DFT results

With PBE0, we obtain for cubic ScF3 (#221) a calculated band gap of 9.61 eV.
With AM05, we obtain for cubic ordered Sc0.25Al0.75N (#215) a calculated band gap of 3.11 eV.
Calculations on hexagonal PtPd3Ge2 (#187) with PBEsol yield a calculated band gap of 0.00 eV.
With M05-2X, we obtain for triclinic C14H30Cl2N4O8 (#1) (at 1 GPa) a calculated band gap of 8.83 eV.
Calculations on trigonal Cd2MgSSe2 (#164) with HSE12s yield a calculated band gap of 1.34 eV.
Calculations on monoclinic LuC2 (#12) with HSE06 yield a calculated band gap of 0.00 eV. When LuC2 (I4/mmm) is measured, the band gap is 0 eV (a metal, no gap).
Calculations on triclinic C4H4GaI3N2 (#2) (-0.8% (001) biaxial strain) with LDA yield a calculated band gap of 2.09 eV.
With DSH, we obtain for tetragonal In2Ge2O7 (#96) (at the lattice parameters of Y2Ge2O7) a calculated band gap of 4.30 eV. Experiment gives unstrained In2Ge2O7 (C2/m) a band gap of 4.43 eV.